Simulation summary

amorphous Ga-Zn oxide (Ga:Zn = 1:1), O atom (bonded to 2 Ga and 1 Zn; 2.84 Å from the defect) at interstitial H (charge -1; as H on metal; nearest metals Zn at 1.7 Å, Zn at 1.8 Å, Ga at 3.0 Å, Ga at 3.1 Å and Ga at 3.1 Å) by LAK on r2SCAN geometries (remark: such values missed their lab check; a learned potential made the glass; usually not the lowest form at this charge) → quadrupole coupling C_Q of ¹⁷O -4.86 MHz
amorphous 2:3:1 indium-gallium-zinc oxide, O atom (bonded to 1 In, 1 Ga and 1 Zn at 1.94 to 2.15 Å), quenched sample no. 5, free of defects by LAK on r2SCAN geometries (remark: such values missed their lab check; a learned potential made the glass) → quadrupole coupling C_Q of ¹⁷O 3.76 MHz
amorphous 3:2:1 indium-gallium-zinc oxide, O atom (neighbours Ga at 1.83 Å (which has 4 O), Zn at 1.92 Å (4 O), In at 2.12 Å (5 O); 2.49 Å from the defect) at an O vacancy with one H 2.4 Å away (charge -1; as H on metal; the missing O was bonded to 1 In, 1 Ga and 2 Zn; the metals nearest to the vacant site are In at 1.7 Å, In at 1.9 Å, Ga at 2.5 Å, In at 2.5 Å and In at 3.4 Å) by HSE06 on r2SCAN geometries (remark: such values missed their lab check; a learned potential made the glass; it may ionize in a larger cell; metals trap two of the electrons, and in HSE06 such forms are almost never as stable as charge +1) → quadrupole coupling C_Q of ¹⁷O 3.67 MHz, field-gradient asymmetry η 0.71
amorphous In-Ga mixed oxide with a molar In-to-Ga ratio of 1:2, O atom (bonded to 3 Ga; 3.08 Å from the defect) at an O vacancy with two H 3.5 and 4.1 Å away (charge 0; as two H on metals; the missing O was bonded to 1 In and 2 Ga; the metals nearest to the vacant site are Ga at 2.0 Å, In at 2.0 Å, Ga at 2.3 Å, In at 3.0 Å and In at 3.5 Å) by LAK on r2SCAN geometries (remark: such values missed their lab check; a learned potential made the glass) → quadrupole coupling C_Q of ¹⁷O 5.05 MHz
Ga2O3 (amorphous), O atom (bonded to 3 Ga; 2.99 Å from the defect) at an O vacancy holding two H (charge 0; as two H on metals; the missing O was bonded to 3 Ga; nearest metals Ga at 1.8 Å, Ga at 1.9 Å, Ga at 2.0 Å, Ga at 2.8 Å and Ga at 3.2 Å) by HSE06 on r2SCAN geometries (remark: such values missed their lab check; a learned potential made the glass) → quadrupole coupling C_Q of ¹⁷O 5.73 MHz
amorphous In-Ga mixed oxide with a molar In-to-Ga ratio of 2:1, O atom (bonded to 3 Ga; 3.96 Å from the defect) at interstitial H (charge -1; as H on metal; nearest metals Ga at 1.6 Å, In at 2.5 Å, In at 2.8 Å, In at 3.0 Å and Ga at 3.2 Å) by LAK on r2SCAN geometries (remark: such values missed their lab check; a learned potential made the glass; usually not the lowest form at this charge) → quadrupole coupling C_Q of ¹⁷O 5.01 MHz
amorphous In-Zn mixed oxide with a molar In-to-Zn ratio of 2:1, O atom (bonded to 2 In and 2 Zn; 3.03 Å from the defect) at interstitial H (charge +1; as a hydroxyl; nearest metals Zn at 2.4 Å, Zn at 2.6 Å, In at 2.7 Å, In at 2.9 Å and In at 2.9 Å) by LAK on r2SCAN geometries (remark: such values missed their lab check; a learned potential made the glass; the sign means little, as η is near 1) → quadrupole coupling C_Q of ¹⁷O -1.95 MHz
amorphous 1:1:2 indium-gallium-zinc oxide, O atom (bonded to 1 In, 1 Ga and 2 Zn at 1.86 to 2.39 Å), quenched sample no. 7, free of defects by r2SCAN with semicore states (remark: such values missed their lab check; a learned potential made the glass) → quadrupole coupling C_Q of ¹⁷O 2.69 MHz
amorphous Ga-Zn oxide (Ga:Zn = 5:1), O atom (bonded to 2 Ga and 1 Zn; 3.94 Å from the defect) at interstitial H (charge -1; as H on metal; nearest metals Ga at 1.7 Å, Ga at 1.9 Å, Ga at 2.7 Å, Ga at 3.3 Å and Ga at 3.4 Å) by LAK on r2SCAN geometries (remark: such values missed their lab check; a learned potential made the glass; usually not the lowest form at this charge; the sign means little, as η is near 1) → quadrupole coupling C_Q of ¹⁷O 4.07 MHz
amorphous Ga-Zn mixed oxide with a molar Ga-to-Zn ratio of 1:5, O atom (bonded to 1 Ga and 3 Zn at 1.95 to 2.03 Å), quenched sample no. 3, free of defects by r2SCAN with semicore states (remark: such values missed their lab check; a learned potential made the glass) → quadrupole coupling C_Q of ¹⁷O 2.02 MHz
amorphous In-Ga-Zn oxide (In:Ga:Zn = 1:4:1), O atom (bonded to 3 In; 2.46 Å from the defect) at an O vacancy (charge +2; the missing O was bonded to 3 In and 1 Ga; nearest metals In at 2.4 Å, In at 2.5 Å, In at 2.5 Å, Ga at 2.5 Å and Ga at 3.2 Å) by r2SCAN meta-GGA (remark: such values missed their lab check; a learned potential made the glass; includes a lasting rearrangement of the glass) → quadrupole coupling C_Q of ¹⁷O 5.37 MHz, field-gradient asymmetry η 0.48
amorphous Ga-Zn mixed oxide with a molar Ga-to-Zn ratio of 2:1, O atom (bonded to 2 Ga and 1 Zn; 2.56 Å from the defect) at an O vacancy (charge +2; the missing O was bonded to 2 Ga and 1 Zn; nearest metals Zn at 1.7 Å, Ga at 2.2 Å, Ga at 2.6 Å, Ga at 3.1 Å and Zn at 3.1 Å) by HSE06 on r2SCAN geometries (remark: such values missed their lab check; a learned potential made the glass; includes a lasting rearrangement of the glass) → quadrupole coupling C_Q of ¹⁷O 6.01 MHz
amorphous In-Ga-Zn oxide (In:Ga:Zn = 2:1:2), O atom (bonded to 2 Ga and 1 Zn; 2.52 Å from the defect) at an O vacancy (charge +2; the missing O was bonded to 2 In and 1 Zn; nearest metals In at 2.2 Å, In at 2.3 Å, Zn at 2.5 Å, Zn at 2.9 Å and Ga at 3.5 Å) by HSE06 on r2SCAN geometries (remark: such values missed their lab check; a learned potential made the glass) → quadrupole coupling C_Q of ¹⁷O 5.48 MHz
amorphous In-Ga mixed oxide with a molar In-to-Ga ratio of 1:5, O atom (bonded to 1 In and 3 Ga; to 1 In and 2 Ga without the defect; 2.38 Å from the defect) at an O vacancy (charge 0; the missing O was bonded to 2 In and 2 Ga; nearest metals Ga at 1.0 Å, Ga at 2.2 Å, In at 2.2 Å, In at 2.8 Å and Ga at 3.2 Å) by r2SCAN meta-GGA (remark: such values missed their lab check; a learned potential made the glass) → quadrupole coupling C_Q of ¹⁷O -2.75 MHz, field-gradient asymmetry η 0.52
amorphous In-Zn mixed oxide with a molar In-to-Zn ratio of 1:2, O atom (bonded to 3 In; 3.25 Å from the defect) at interstitial H (charge -1; as a hydroxyl; nearest metals In at 2.5 Å, In at 2.6 Å, In at 2.8 Å, In at 2.9 Å and In at 3.3 Å) by r2SCAN meta-GGA (remark: such values missed their lab check; a learned potential made the glass; metals trap two of the electrons, and in HSE06 such forms are almost never as stable as charge +1; includes a lasting rearrangement of the glass) → quadrupole coupling C_Q of ¹⁷O 4.95 MHz, field-gradient asymmetry η 0.23
amorphous 1:1:4 indium-gallium-zinc oxide, O atom (bonded to 2 In and 2 Zn; 3.34 Å from the defect) at an O vacancy holding one H (charge +1; as H on metal; the missing O was bonded to 1 In and 3 Zn; nearest metals Zn at 1.8 Å, Zn at 1.8 Å, Zn at 2.0 Å, In at 2.4 Å and Ga at 3.6 Å) by HSE06 on r2SCAN geometries (remark: such values missed their lab check; a learned potential made the glass) → quadrupole coupling C_Q of ¹⁷O -1.92 MHz
amorphous 1:3:6 indium-gallium-zinc oxide, O atom (bonded to 2 Ga and 1 Zn; 2.80 Å from the defect) at an O vacancy holding one H (charge -1; as H on metal; the missing O was bonded to 1 Ga and 3 Zn; nearest metals Zn at 1.7 Å, Ga at 1.8 Å, Zn at 2.1 Å, Zn at 2.1 Å and Ga at 3.4 Å) by LAK on r2SCAN geometries (remark: such values missed their lab check; a learned potential made the glass; it may ionize in a larger cell; metals trap two of the electrons, and in HSE06 such forms are almost never as stable as charge +1) → quadrupole coupling C_Q of ¹⁷O 4.85 MHz
low-density amorphous structure of InGaZnO4 at 4.75 grams per cubic centimetre, O atom (bonded to 2 In and 1 Ga; 3.06 Å from the defect) at an O vacancy holding one H (charge +1; as H on metal; the missing O was bonded to 2 In and 1 Ga; nearest metals Ga at 1.7 Å, In at 2.2 Å, In at 2.3 Å, Ga at 3.0 Å and Zn at 3.1 Å) by HSE06 on r2SCAN geometries (remark: such values missed their lab check; a learned potential made the glass) → quadrupole coupling C_Q of ¹⁷O 5.63 MHz
amorphous 3:1:1 indium-gallium-zinc oxide, O atom (bonded to 2 In and 1 Ga at 1.85 to 2.21 Å), quenched sample no. 7, free of defects by r2SCAN with semicore states (remark: such values missed their lab check; a learned potential made the glass) → quadrupole coupling C_Q of ¹⁷O 4.23 MHz
amorphous 2:1:3 indium-gallium-zinc oxide, O atom (bonded to 4 Zn; 2.87 Å from the defect) at an O vacancy holding two H (charge +2; as one H on metal and a hydroxyl; the missing O was bonded to 1 Ga and 3 Zn; nearest metals Zn at 1.9 Å, Zn at 2.0 Å, Zn at 2.3 Å, Ga at 3.1 Å and Zn at 3.4 Å) by r2SCAN meta-GGA (remark: such values missed their lab check; a learned potential made the glass) → quadrupole coupling C_Q of ¹⁷O 2.86 MHz, field-gradient asymmetry η 0.38
amorphous In-Ga mixed oxide with a molar In-to-Ga ratio of 3:1, O atom (neighbours In at 2.11 Å (which has 5 O), In at 2.14 Å (5 O), In at 2.25 Å (5 O), In at 2.55 Å (5 O); 2.35 Å from the defect) at an O vacancy (charge +2; the missing O was bonded to 3 In; nearest metals In at 2.2 Å, In at 2.3 Å, In at 2.4 Å, Ga at 3.6 Å and Ga at 3.8 Å) by r2SCAN meta-GGA (remark: such values missed their lab check; a learned potential made the glass; includes a lasting rearrangement of the glass) → quadrupole coupling C_Q of ¹⁷O 4.27 MHz, field-gradient asymmetry η 0.61
amorphous In-Ga-Zn oxide (In:Ga:Zn = 1:3:2), O atom (bonded to 1 Ga and 2 Zn; to 1 Ga and 3 Zn without the defect; 2.63 Å from the defect) at an O vacancy holding two H (charge +2; as one H on metal and a hydroxyl; the missing O was bonded to 1 Ga and 3 Zn; nearest metals Zn at 1.8 Å, Zn at 1.9 Å, Ga at 2.2 Å, Zn at 2.9 Å and Ga at 3.3 Å) by LAK on r2SCAN geometries (remark: such values missed their lab check; a learned potential made the glass) → quadrupole coupling C_Q of ¹⁷O 4.50 MHz
amorphous 5:1:6 indium-gallium-zinc oxide, O atom (bonded to 1 In and 3 Zn; 2.25 Å from the defect) at an O vacancy holding one H (charge -1; as H on metal; the missing O was bonded to 4 In; nearest metals In at 1.5 Å, In at 2.1 Å, In at 2.2 Å, In at 2.5 Å and Zn at 3.7 Å) by LAK on r2SCAN geometries (remark: such values missed their lab check; a learned potential made the glass; it may ionize in a larger cell; metals trap two of the electrons, and in HSE06 such forms are almost never as stable as charge +1) → quadrupole coupling C_Q of ¹⁷O -2.02 MHz
amorphous In-Zn mixed oxide with a molar In-to-Zn ratio of 1:5, O atom (neighbours Zn at 1.97 Å (which has 4 O), Zn at 1.98 Å (4 O), Zn at 1.99 Å (4 O), In at 2.10 Å (5 O); 3.58 Å from the defect) at an O vacancy (charge +2; the missing O was bonded to 1 In and 2 Zn; nearest metals In at 2.1 Å, Zn at 2.3 Å, Zn at 2.4 Å, Zn at 3.1 Å and Zn at 3.1 Å) by HSE06 on r2SCAN geometries (remark: such values missed their lab check; a learned potential made the glass) → quadrupole coupling C_Q of ¹⁷O 2.18 MHz, field-gradient asymmetry η 0.70